{"formula": "Si-site Al at the junction of amorphous Ti₀.₅₀(Si,Ge)0.50 with Si₀.₅Ge₀.₅ (sample no. 4, layer 3, site no. 1, local environment: 3 Ge, 1 Si)", "xc": "HSE06 + SOC", "energy change on segregation from the bulk [eV]": -0.85, "change in electron Schottky barrier height [eV]": 0.347}
{"formula": "P substituting for Si in the film (site 19, 7 Ti and 2 Si neighbors) of the amorphous Ti₀.₅₀Si₀.₅₀/Si contact (wide sample 5)", "xc": "HSE06 (VASP, unrelaxed, datasets: semicore)", "energy change on segregation from the bulk [eV]": -0.84, "change in electron Schottky barrier height [eV]": -0.008}
{"formula": "As in a void of the film (site 3, with 2 Ti and 6 Si as neighbours) at a contact of amorphous Ti0.50Si0.50 on Si, sample 6", "xc": "r²SCAN (VASP, relaxed)", "energy change on segregation from the bulk [eV]": 0.44, "change in electron Schottky barrier height [eV]": 0.017, "ΔV on dopant incorporation [Å³]": 16.6}
{"formula": "B-for-Si substitution at plane 4, site 3 (4-fold coordinated by Si) in a-Ti₀.₅₀Si₀.₅₀-on-Si contact sample 6", "xc": "r²SCAN (VASP, relaxed)", "energy change on segregation from the bulk [eV]": -0.28, "change in electron Schottky barrier height [eV]": 0.687, "ΔV on dopant incorporation [Å³]": -11.3}
{"formula": "B-doped a-Ti₀.₃₃(Si,Ge)0.67/Si₀.₅Ge₀.₅ interface (sample 2, dopant on Si site 2 of the film, next to 2 Ti, 1 Ge and 2 Si)", "xc": "HSE06 + SOC", "energy change on segregation from the bulk [eV]": -0.42, "change in electron Schottky barrier height [eV]": 0.04}
{"formula": "In_Ge at the a-Ti₀.₃₃(Si,Ge)0.67/Si₀.₅Ge₀.₅ interface (layer 3, site 4, neighbors: 1 Ti + 1 Ge + 3 Si, sample 4)", "xc": "r²SCAN (VASP, relaxed, cells: 2, spin orbit: False)", "energy change on segregation from the bulk [eV]": -0.66, "change in electron Schottky barrier height [eV]": 0.431, "ΔV on dopant incorporation [Å³]": 6.69}
{"formula": "Sn_Ge at the a-Ti₀.₃₃(Si,Ge)0.67/Si₀.₅Ge₀.₅ interface (layer 1, site 3, neighbors: 1 Ti + 2 Ge + 1 Si, sample 2)", "xc": "HSE06 (VASP, unrelaxed)", "energy change on segregation from the bulk [eV]": -0.53, "change in electron Schottky barrier height [eV]": -0.002}
{"formula": "Si-site Ga at the junction of amorphous Ti₀.₅₀(Si,Ge)0.50 with Si₀.₅Ge₀.₅ (sample no. 13, layer 2, site no. 1, local environment: 1 Ge, 3 Si)", "xc": "r²SCAN (our DFT code, on VASP's structure)", "energy change on segregation from the bulk [eV]": -0.04, "change in electron Schottky barrier height [eV]": 0.160}
{"formula": "phosphorus dopant replacing silicon at site 1 of plane 1, next to 1 Ti, 1 Ge and 2 Si atoms, at the interface between Si₀.₅Ge₀.₅ and amorphous Ti₀.₅₀(Si,Ge)0.50 (sample 3)", "xc": "r²SCAN (VASP, unrelaxed, k points: 4)", "energy change on segregation from the bulk [eV]": -1.12, "change in electron Schottky barrier height [eV]": -0.141}
{"formula": "substitutional C on Si site 4 (1 Ti and 4 Si neighbors) in layer 2 of the a-Ti₀.₅₀Si₀.₅₀/Si interface (sample 7)", "xc": "HSE06 + SOC", "energy change on segregation from the bulk [eV]": 0.31, "change in electron Schottky barrier height [eV]": 0.137}
{"formula": "Si-site S at the junction of amorphous Ti₀.₃₃(Si,Ge)0.67 with Si₀.₅Ge₀.₅ (sample no. 4, layer 4, site no. 1, local environment: 1 Ge, 3 Si)", "xc": "r²SCAN (VASP, unrelaxed, k points: 4)", "energy change on segregation from the bulk [eV]": -0.4, "change in electron Schottky barrier height [eV]": -0.393}
{"formula": "As for Si in plane 4 (site 1, with 3 Ge and 1 Si as neighbours) at a contact of amorphous Ti0.50(Si,Ge)0.50 on Si0.5Ge0.5, sample 7", "xc": "HSE06 + SOC", "energy change on segregation from the bulk [eV]": -0.58, "change in electron Schottky barrier height [eV]": -1.21}
{"formula": "Sn for Si in plane 1 (site 1, with 2 Ti and 5 Si as neighbours) at a contact of amorphous Ti0.62Si0.38 on Si, sample 2", "xc": "r²SCAN (VASP, relaxed, k points: 4, spin orbit: False)", "energy change on segregation from the bulk [eV]": 0.05, "change in electron Schottky barrier height [eV]": -0.046, "ΔV on dopant incorporation [Å³]": 17.7}
{"formula": "In-for-Si substitution at plane 2, site 2 (4-fold coordinated by Si) in a-Ti₀.₃₃Si₀.₆₇-on-Si contact sample 4", "xc": "HSE06 + SOC", "energy change on segregation from the bulk [eV]": -0.86, "change in electron Schottky barrier height [eV]": 0.290}
{"formula": "Ga substituting for Si on the film side of the interface between Si and amorphous Ti₀.₅₀Si₀.₅₀ (sample 6, site 1, coordinated by 2 Ti and 4 Si)", "xc": "HSE06 + SOC", "energy change on segregation from the bulk [eV]": -1.17, "change in electron Schottky barrier height [eV]": 0.106}
{"formula": "As-for-Ge substitution at plane 2, site 2 (4-fold coordinated by Ge) in a-Ti₀.₅₀Ge₀.₅₀-on-Ge contact sample 1", "xc": "HSE06 + SOC", "energy change on segregation from the bulk [eV]": -0.68, "change in electron Schottky barrier height [eV]": -0.226}
{"formula": "Sb-for-Si substitution at plane 4, site 1 (4-fold coordinated by Si) in a-Ti₀.₅₀Si₀.₅₀-on-Si contact sample 14", "xc": "r²SCAN (VASP, unrelaxed)", "energy change on segregation from the bulk [eV]": -0.27, "change in electron Schottky barrier height [eV]": -0.552}
{"formula": "P-for-Ge substitution at plane 3, site 1 (4-fold coordinated by Ge) in a-Ti₀.₅₀Ge₀.₅₀-on-Ge contact sample 2", "xc": "r²SCAN (VASP, unrelaxed, k points: 2)", "energy change on segregation from the bulk [eV]": -0.43, "change in electron Schottky barrier height [eV]": -0.505}
{"formula": "sample 6 of the interface between amorphous Ti₀.₅₀(Si,Ge)0.50 and the underlying Si₀.₅Ge₀.₅ with Sb-for-Ge substitution in the film (site 6, adjacent to 5 Ti and 2 Si)", "xc": "HSE06 + SOC", "energy change on segregation from the bulk [eV]": -0.95, "change in electron Schottky barrier height [eV]": -0.048}
{"formula": "Se-for-Ge substitution at plane 3, site 3 (3 Ge + 1 Si coordination) in a-Ti₀.₆₂(Si,Ge)0.38-on-Si₀.₅Ge₀.₅ contact sample 4", "xc": "r²SCAN (our DFT code, on VASP's structure)", "energy change on segregation from the bulk [eV]": -1.08, "change in electron Schottky barrier height [eV]": -0.366}